Computed values

## ytterbium oxyselenide [P-3m1]
MACE-MPA-0 (machine-learned potential) results
remark: doubtful: it relaxed to a cell whose proportions differ from the given one's by over 8%
lowest optical phonon at the zone centre (negative if imaginary): 23.53 cm⁻¹

## ClGaHg [P3m1]
rev-vdW-DF2 results
lowest optical phonon at the zone centre (negative if imaginary): 65.44 cm⁻¹